When substitutional Cr on the Ga site at the Ga-core 90° Shockley partial in GaAs (space group F-43m) (Burgers vector 1/6⟨112⟩, line along ⟨110⟩, glide plane (111), core structure: glide set, with the double-period reconstruction, one defect per 16.0 Å of line) is calculated with r²SCAN (remark: this method missed its lab check in Si; includes the potential of a charged line, which depends on the cell), the segregation energy from the bulk (charge state -1) to the dislocation core (charge state +1), Fermi level at mid-gap, sign chosen so that positive means attraction is 0.69 eV, the dislocation binding energy of the defect with charge +1, positive if attractive is 0.82 eV and the dislocation binding energy of the defect with charge -1, positive if attractive is 0.47 eV. We ran a mean-field microkinetic model on RPBE//rev-vdW-DF2 (worse than guessing on published processes) on thermal ALD of RhSi on Si-terminated MnP-type RhSi(011) (axes b < a < c) from Rh(acac)(CO)2, then SiH3Cl (doses: 10 Pa for 2 s then 100 Pa for 10 s, with 5 s purges, acac: acetylacetonate) (remark: this model missed its lab check; growth from the precursor alone may be false; the precursor already loosens a ligand as it lands; the model has no sink for the precursor's carbon, so any that stays limits growth; some by-products' volatility is assumed; saturation is unsure, as dense layers rebuild the surface; no growth of RhSi, with solid SiO2 favoured; that may be false, as this functional puts deposition too far uphill; not yet steady) and found that its net Rh gain per ALD cycle at a substrate temperature of 100 °C is 0.0093 atoms/nm², its net Si gain per ALD cycle at a substrate temperature of 100 °C is 0.0090 atoms/nm², its net Rh gain per ALD cycle at a substrate temperature of 200 °C is 0.00 atoms/nm² and its net Si gain per ALD cycle at a substrate temperature of 200 °C is 0.0084 atoms/nm². When adsorbed SiH2Cl2 on bare Cu(100) (undissociated, 0.99 molecules/nm²) is calculated with r2SCAN+rVV10 (remark: at best metastable, as a reacted form is lower in r2SCAN+rVV10), the d_min(Si_ads-Cu_surf) is 2.37 Å, the d_min(Cl_ads-Cu_surf) is 2.44 Å, the d_min(H_ads-Cu_surf) is 1.60 Å, the largest change in Si-H bond length on adsorption is 0.238 Å and the largest change in Si-Cl bond length on adsorption is 0.140 Å. We ran LAK on r2SCAN geometries on a Ga atom (bonded to 4 O; 3.71 Å from the defect) at interstitial H (charge -1; as H on metal; nearest metals In at 1.7 Å, Ga at 2.5 Å, Ga at 2.6 Å, Ga at 3.3 Å and Ga at 3.3 Å) in amorphous phase of In-Ga-Zn-O with 2:2:1 cation stoichiometry (remark: such values missed their lab check; a learned potential made the glass; the structure isn't a minimum in HSE06; usually not the lowest form at this charge) and found that its ⁷¹Ga quadrupole coupling C_Q (eQV_zz/h) is -21.2 MHz. When an adlayer of NO on Al-terminated RuAl(100) (1.07 nm² cell) is calculated with rev-vdW-DF2 (remark: not checked against measurements; the surface itself rearranges; at best metastable in rev-vdW-DF2), the average adsorption energy per adsorbate at a coverage of 9.3 nm⁻² (negative if bound) is -2.92 eV, the average adsorption energy per adsorbate at a coverage of 10.2 nm⁻² (negative if bound) is -2.73 eV and the average adsorption energy per adsorbate at a coverage of 11.2 nm⁻² (negative if bound) is -2.55 eV. We ran ωB97M-V//ωB97X-D3(BJ) on the gas-phase dissociative electron attachment e⁻ + WOCl4(NCMe) → WOCl3(NCMe)⁻ + Cl (NCMe: acetonitrile) (remark: not checked against measurements; a ground state's spin is unsure) and found that its thermochemical threshold at 0 K is 0.57 eV. When the reaction [C3H4F3S]* + MoCl5 → Cl* + [C3H4F3S]MoCl4 at a full inhibitor layer of CF3C2H4SH (bound by CF3C2H4SH + NH2* → C3H4SF3* + NH3; 3.4 per nm²), less one molecule per cell, on NH2/NH-terminated amorphous Si3N4 (4.3 NH2/nm², 4.3 NH/nm²) (in-plane cell area 1.16 nm²) is calculated with rev-vdW-DF2//r2SCAN+rVV10 (remark: not checked against measurements; its edge-sharing tetrahedra may be unusually reactive; one patch of a glass that a learned potential made; the reference layer relaxed to a lower form; the slab has a lower form), the transition-state energy relative to the separated reactants is 0.12 eV, the activation energy Ea referenced to the adsorbed state is 1.06 eV, the adsorbed-product state energy with respect to the isolated reactants is -1.04 eV and the ΔE_rxn (separated reactants → separated products) is -0.21 eV. When HfO2, tetragonal, S.G. P42/nmc, cation sites 3.12% In and 3.12% Nb (zero pressure, one Hf30InNbO64 SQS) is calculated with GGA-PBEsol (remark: the same calculation in r2SCAN+rVV10 missed its lab check), the relative energy with respect to the ferroelectric Pca2_1 phase is 69.0 meV per formula unit. We ran TASK on near-interface C_O with added H in a-SiO2/a-InGaZnO4 (model 2) (a-SiO2 side of interface 1, d = 1.7 Å) (remark: one site in one model; shallow levels aren't counted; the passivant doesn't stay bonded at the defect; includes a wider rearrangement of the stack) and found that its stable defect charge at EF − EV = 0, with EV that of a-InGaZnO4 is 4 e and its most stable charge state when EF lies at the CBM of a-InGaZnO4 is 0.00 e. We ran transition-state theory on r2SCAN+rVV10 on the reaction [C2H5O]* + Hf(NMe2)4 → NMe2* + [C2H5O]Hf(NMe2)3 (Hf(NMe2)4 = tetrakis(dimethylamido)hafnium) at a full inhibitor layer of ethanol (bound by EtOH → C2H5O* + ½ H2; 5.7 per nm²) on clean ruthenium (0001) surface (supercell area 1.57 nm², p_gas = 10 Pa) (remark: not checked against measurements; from a constrained structure, not a true saddle; the top may be a constrained point on the way into the layer; with estimated vibrations) and found that its log10 of the first-order pre-exponential factor for reaction of the adsorbed species in s⁻¹ at 250 °C is 9.0 and its log10 of the first-order rate constant for reaction of the adsorbed species, in s⁻¹, at 250 °C is -7.7. When a missing Ga atom (V_Ga) in monoclinic Ga2O3 (Ga sublattice position coordinated by 4 O atoms, mean separation 1.84 Å, total spin magnetization 1 μB (charge state 0), 2 μB (charge state -1), metastable state of the 0 defect) is calculated with HISS (remark: one charge is never the lowest (negative U); may be a broken-symmetry spin state; such values missed their lab check), the relaxation energy in charge state 0, from the equilibrium geometry of charge state -1 is 1.35 eV, the Huang–Rhys S of the final charge state 0 after a vertical transition at the geometry of charge state -1 is 34, the effective phonon energy ħΩ in charge state 0, along the 0/-1 configuration coordinate is 34 meV, the relaxation energy in charge state -1, from the equilibrium geometry of charge state 0 is 1.65 eV, the Huang–Rhys S of the final charge state -1 after a vertical transition at the geometry of charge state 0 is 38 and the effective phonon energy ħΩ in charge state -1, along the 0/-1 configuration coordinate is 39 meV. When Al occupying one In site near the interface between (001)-oriented bixbyite In2O3 and an amorphous Al2O3 overlayer (in bixbyite In2O3, 3.7 Å from interface 1) is calculated with HISS (remark: one site in one model; shallow levels aren't counted), the thermodynamically stable charge state for all Fermi levels in the gap of bixbyite In2O3 is 0.00 e. When the reaction MoO2Cl2 → MoO2Cl* + Cl* (dissociative adsorption) on bare GaN(10-10) (0.99 nm² cell) is calculated with r2SCAN+rVV10, the change in the product's energy relative to the separated reactants on including ZPE is 0.02 eV. We ran HSE on Si on Hf's site next to a vacancy of Hf in monoclinic HfO2 (space group P21/c) (charge -3, spin 1/2, about C1 symmetry, nucleus: Hf with 7 O at 2.04 to 2.27 Å, 4.28 Å from the atom with the most spin) (remark: the isotropic part lacks core polarization) and found that its Hf-177 isotropic HFCC is 1.71 MHz and its dipolar ¹⁷⁷Hf hyperfine coupling constant T (A∥ = a_iso + 2T) is 0.43 MHz. When a (001)-oriented TiO2/SnO2 superlattice in the rutile structure (3 and 1 cation planes in turn, stress-free, space group Imma, the ideal rutile cell's axes a ≤ b) is calculated with r2SCAN+rVV10 (remark: not checked against measurements), the a-axis lattice constant is 4.635 Å, the b-axis length is 4.635 Å, the cell parameter along the c axis is 3.018 Å, the unit-cell volume per formula unit (V/Z) is 32.42 Å^3 and the maximum lattice angle deviation from 90° is 0.5 deg. We ran r²SCAN on an O–Si defect pair (O_N–Si_Al) in AlN (defect charge of 0) (remark: such values missed their lab check, which had only other elements) and found that its initial-state Al 2p core-level binding-energy shift relative to the perfect crystal, averaged over 2 atoms 5.2 Å from the defect center is -0.24 eV. We ran HSE06 on r2SCAN+rVV10 geometries on rutile-phase TiO2 containing 2 B in place of Ti and 1 vacant O site per 12 formula units (most favorable arrangement found, P1 symmetry, no external stress) (remark: not checked against measurements; the rutile cell is partly reconstructed; the rutile cell can't hold a distortion that may lower it) and found that its calculated band gap is 3.71 eV. We ran r2SCAN-D4/SMD//B3LYP-D4 on the aqueous cleavage of the Si-N bond of Si(NH2)2F-NHSiH3 (a cluster model of silicon nitride) by water (helped by NH3) (3 further explicit waters, etchant at 1 mol/L, associative path) (remark: this method missed its lab check; the change with temperature is unreliable; probably overstates the barrier, as another protonated group would leave first; another path, with a much lower barrier, may be taken instead; ωB97M-V's Si-N barriers are far below those from measured etch rates) and found that its log10 of the per-bond transition state theory rate in s⁻¹ at 80 °C in 1 M etchant is 5.0. We ran r²SCAN on an isolated [111] nanowire with a diameter of 0.47 nm, made of Mo (space group Im-3m) (temperature 300 K, axial current flow, 3 atoms in the 1D unit cell) (remark: not checked against measurements; the relaxation wasn't fully converged; magnetic here, unlike the bulk, perhaps spuriously; its moments are unsure; functionals differ widely on its moments; another spin state competes) and found that its ballistic Landauer conductance is 3.56 G₀, its G_ballistic/A is 1.60 ×10¹⁵ S/m², its ballistic conductance per unit area relative to bulk is 1.33, its (σ/τ)/(σ/τ)_bulk at equal constant τ is 1.08 and its relative contribution of the majority spin channel to the total ballistic conductance is 70 %. We ran r2SCAN + a Boltzmann size-effect model on ordered Mg0.5Cd0.5Ag (space group Fm-3m) (no grain boundaries, completely diffuse surface scattering, orientation average) (remark: not checked against measurements; its bulk resistivity comes from a calculation that missed its lab check) and found that its resistivity of a 5 nm wide square wire at 295 K is 22.6 μΩ cm, its resistivity of a 10 nm wide square wire at 295 K is 13.5 μΩ cm, its resistivity of a 20 nm wide square wire at 295 K is 8.88 μΩ cm and its resistivity of a 50 nm wide square wire at 295 K is 6.08 μΩ cm. We ran GGA-PBEsol on tetragonal P42/nmc ZrO2 with Ce substituting 6.25% of the cations (on a (111) polar-phase template at -1% epitaxial strain, in its own energetically favored orientation, one Zr30Ce2O64 quasirandom configuration) (remark: the same calculation in r2SCAN+rVV10 missed its lab check) and found that its total energy relative to the ferroelectric orthorhombic (Pca2_1) film is 10.7 meV per formula unit. When a B–Co defect pair (B_Si–Co_i) in Si (charge 0, spin 1, about C3v symmetry, nucleus: Si with 4 Si at 2.35 to 2.37 Å, 4.63 Å from the atom with the most spin, mean of 3 alike) is calculated with r2SCAN on HSE06 geometries, the Voronoi spin population of the atom is 0.012 electrons. When a pair of neutral B and Pb atoms in vacuum (lowest-energy electronic solution found, vs. two non-interacting atoms) is calculated with scalar-relativistic ωB97M-V (remark: not checked against measurements), the interaction energy at a separation of 0.2 Å is 6523.0 eV, the interaction energy at a separation of 0.25 Å is 4060.2 eV, the interaction energy at a separation of 0.3 Å is 2679.8 eV, the interaction energy at a separation of 0.35 Å is 1825.0 eV, the interaction energy at a separation of 0.4 Å is 1283.3 eV and the interaction energy at a separation of 0.45 Å is 931.3 eV. We ran RPBE//rev-vdW-DF2 on Si(CH3)(OH) adsorbed on W(110) (remark: the same calculation in rev-vdW-DF2 missed its lab check) and found that its formation energy with CH4(g), SiH4(g), H2O(g) and H2(g) as reference species is -1.26 eV.